Calculated properties

zinc-blende SiGe [F-43m], Ga on Si's site next to interstitial H, an ordered alloy, charge -1, spin 1/2, about Cs symmetry, nucleus: H with 1 Si at 1.58 Å and 1 Ge at 1.72 Å, part of the defect, 1.58 Å from the atom with the most spin; r2SCAN on HSE06 geometries (remark: this charge is never the stable one; probably depends on the cell's size); ¹H isotropic hyperfine coupling constant -38.8 MHz; axial component b of the ¹H hyperfine tensor (with A∥ = a + 2b) 8.34 MHz; Voronoi atomic spin population ρ 0.052 electrons
ordered Hf0.5Zr0.5O2 [Pc, no. 7], (W_{Hf} + H_{i}) complex, polar orthorhombic phase, Hf and Zr in alternate (001) planes, charge 0, spin 1/2, about C1 symmetry, nucleus: H with 1 W at 1.65 Å and 1 Zr at 2.39 Å, part of the defect, 1.65 Å from the atom with the most spin; PBEsol on HSE06 geometries; ¹H isotropic hyperfine coupling constant -35.9 MHz; axial component b of the ¹H hyperfine tensor (with A∥ = a + 2b) 8.53 MHz; Voronoi atomic spin population ρ -0.005 electrons
zircon-type ZrSiO4, (H_{i} + H_{i}) complex, charge -1, spin 1/2, about C1 symmetry, nucleus: H with 1 H at 0.74 Å and 1 Zr at 2.29 Å, part of the defect, 2.74 Å from the atom with the most spin; r2SCAN on HSE06 geometries (remark: this charge is never the stable one); ¹H isotropic hyperfine coupling constant 11.9 MHz; axial component b of the ¹H hyperfine tensor (with A∥ = a + 2b) -3.97 MHz; Voronoi atomic spin population ρ 0.032 electrons
cubic carbon [Fd-3m, no. 227], (Be_{C} + H_{i}) complex, charge 0, spin 1/2, about Cs symmetry, nucleus: H with 1 C at 1.10 Å and 1 Be at 1.25 Å, part of the defect, 1.65 Å from the atom with the most spin; DD-PBE0 on HSE06 geometries (remark: probably depends on the cell's size); ¹H isotropic hyperfine coupling constant -21.3 MHz; axial component b of the ¹H hyperfine tensor (with A∥ = a + 2b) 14.1 MHz; Voronoi atomic spin population ρ 0.027 electrons
cubic yttrium oxide [Ia-3, no. 206], (N_{O} + H_{i}) complex, charge -1, spin 1/2, about C1 symmetry, nucleus: H with 1 N at 1.03 Å and 3 Y at 2.37 to 2.53 Å, part of the defect, 2.53 Å from the atom with the most spin; r2SCAN on HSE06 geometries (remark: this charge is never the stable one); ¹H isotropic hyperfine coupling constant -0.46 MHz; axial component b of the ¹H hyperfine tensor (with A∥ = a + 2b) 0.89 MHz; Voronoi atomic spin population ρ 0.002 electrons
orthorhombic hafnium oxide [Pca2_1, no. 29], (N_{O} + H_{i}) complex, charge +1, spin 1/2, on the O site with 3 Hf at a mean 2.10 Å, about C1 symmetry, nucleus: H with 1 N at 1.02 Å and 1 Hf at 2.56 Å, part of the defect, 1.02 Å from the atom with the most spin; DD-PBE0 on HSE06 geometries (remark: this charge is never the stable one; the electron may be partly the host's own); ¹H isotropic hyperfine coupling constant -30.9 MHz; axial component b of the ¹H hyperfine tensor (with A∥ = a + 2b) 23.1 MHz; Voronoi atomic spin population ρ 0.032 electrons
zinc blende silicon carbide, (C_{Si} + H_{i}) complex, 3C polytype, charge 0, spin 1/2, about C3v symmetry, nucleus: H with 1 C at 1.09 Å, part of the defect, 1.65 Å from the atom with the most spin; r2SCAN on HSE06 geometries; ¹H isotropic hyperfine coupling constant -24.0 MHz; axial component b of the ¹H hyperfine tensor (with A∥ = a + 2b) 18.8 MHz; Voronoi atomic spin population ρ 0.040 electrons
zinc-blende InP [F-43m], B on In's site next to interstitial H, charge 0, spin 1/2, about C3v symmetry, nucleus: H with 1 B at 1.27 Å, part of the defect, 1.94 Å from the atom with the most spin; r2SCAN on HSE06 geometries (remark: this charge is never the stable one); ¹H isotropic hyperfine coupling constant 68.2 MHz; axial component b of the ¹H hyperfine tensor (with A∥ = a + 2b) 23.8 MHz; Voronoi atomic spin population ρ 0.123 electrons
monoclinic zirconia [P2_1/c, no. 14], (Y_{Zr} + H_{i}) complex, charge +1, spin 1/2, about C1 symmetry, nucleus: H with 1 O at 0.98 Å and 1 Zr at 2.35 Å, part of the defect, 2.93 Å from the atom with the most spin; DD-PBE0 on HSE06 geometries (remark: a lower, rearranged state exists); ¹H isotropic hyperfine coupling constant -0.30 MHz; axial component b of the ¹H hyperfine tensor (with A∥ = a + 2b) 1.90 MHz; Voronoi atomic spin population ρ 0.000 electrons
hexagonal lanthanum oxide [P-3m1, no. 164], (N_{O} + H_{i}) complex, charge -1, spin 1/2, on the O site with 6 La at a mean 2.73 Å, about C3v symmetry, nucleus: H with 1 N at 1.05 Å and 3 La at 2.38 Å, part of the defect and with the most spin; DD-PBE0 on HSE06 geometries (remark: this charge is never the stable one); ¹H isotropic hyperfine coupling constant 0.68 MHz; axial component b of the ¹H hyperfine tensor (with A∥ = a + 2b) 10.2 MHz; Voronoi atomic spin population ρ 0.188 electrons